DFT (PBE) gives AlN (space group P-6m2) an energy relative to the wurtzite structure of 823.2 meV/atom.
GFN1-xTB (tight binding) gives rock-salt indium nitride (space group Fm-3m) an energy relative to the wurtzite structure of 124.7 meV/atom.
r2SCAN meta-GGA gives GaP (space group R-3m) (remark: doubtful: it includes the strain energy of another functional's geometry) an energy relative to the wurtzite structure of 140.4 meV/atom.
DFT-LDA predicts that GaN (gallium nitride) (space group P-6m2) (remark: doubtful: it includes the strain energy of another functional's geometry) has an energy relative to the wurtzite structure of 950.5 meV/atom.
GFN1-xTB (tight binding) predicts that h-boron nitride (space group P63/mmc) (initial space group P63/mmc) has an energy relative to the wurtzite structure of 92.27 meV/atom.